Computed values

crystal, case, functional, remark, result
As substituting for Si at the Σ3 (112)[1-10] symmetric tilt grain boundary in fluorite CoSi2, "substituting on the most compressed Si site, one solute atom per 1.04 nm²", r2SCAN meta-GGA, not checked against measurements, "solute binding energy relative to a substitutional site in bulk CoSi2, negative if bound 0.02 eV"
"W on an interfacial Si site (coincidence interface, Si-terminated CoSi2(111) / β-Si3N4(0001))", "substituting for Si 2.3 Å from the interface plane, one solute atom per 0.49 nm², matched at 4:1 surface cells, rotated by 0°, Si3N4 strained by -1.2% and -1.2%", r2SCAN meta-GGA, "not checked against measurements; an idealized interface, with no sites tried inside the Si3N4", "solute binding energy relative to a substitutional site in bulk CoSi2, negative if bound 0.05 eV"
P substituting for Co at the coincidence interface of Si-terminated CoSi2(111) with Ta-terminated WC-type TaN(0001), "solute coverage 1 atom per 0.86 nm², 7:12 coincidence cell, 10.9° rotation, TaN strained -2.2% and -2.2%", RPBE, "not checked against measurements; an idealized interface, with no sites tried inside the TaN", "ΔE_seg for the lowest-energy segregation site, bulk CoSi2 substitutional reference (negative = attractive) -0.16 eV"